the gas-phase protolysis Pt(CH3)Cp(OH)2 + H2O → PtCp(OH)3 + CH4 was studied in transition-state theory with Eckart tunneling on ωB97M-V//ωB97X-D3(BJ) (remark: this method missed its lab check on rates), where its log₁₀ of the rate coefficient in cm³ molecule⁻¹ s⁻¹ at 100 °C in the high-pressure limit equals -41.9, its log₁₀ of the rate coefficient in cm³ molecule⁻¹ s⁻¹ at 200 °C in the high-pressure limit equals -36.1, its log₁₀ of the rate coefficient in cm³ molecule⁻¹ s⁻¹ at 300 °C in the high-pressure limit equals -32.3 and its log₁₀ of the rate coefficient in cm³ molecule⁻¹ s⁻¹ at 400 °C in the high-pressure limit equals -29.5. Within r²SCAN with a full core hole, an O atom (neighbours Zn at 2.06 Å (which has 4 O), In at 2.17 Å (5 O), In at 2.22 Å (6 O), In at 2.33 Å (5 O); 2.49 Å from the defect) at an O vacancy (charge 0; the missing O was bonded to 3 In and 1 Zn; nearest metals In at 2.1 Å, Zn at 2.1 Å, In at 2.1 Å, In at 2.4 Å and In at 3.8 Å) in amorphous In-Zn oxide (In:Zn = 5:1) (1 eV broadening, energy scale calibrated to ZnO's measured peak) (remark: not checked against measurements; a learned potential made the glass; it may ionize in a larger cell) is found to have a X-ray absorption cross-section σ at O K-edge peak 1 of 2 of 1.21 Mb and an absolute height of the 2nd of 2 peaks in the oxygen K-edge absorption spectrum of 0.70 Mb. A Li–Sc defect pair (Li(Mg)–Sc(Mg)) in magnesium oxide (MgO) (charge 0, atom: Li with 6 O at 2.09 to 2.24 Å, part of the defect) was studied in DFT-r2SCAN, where its ground-state q_Bader(Li) equals 0.86 e. Si–O bond cleavage in Si(GeH3)3-OH (a cluster model of SiGe) by HF2⁻ in aqueous solution (3 further explicit waters, etchant at 1 mol/L, associative path) was studied in r²SCAN-D4/SMD//B3LYP-D4 (remark: this method missed its lab check; the change with temperature is unreliable), where its common logarithm of the transition-state theory (TST) rate per bond per second in 1 molar etchant at 80 °C equals 4.4.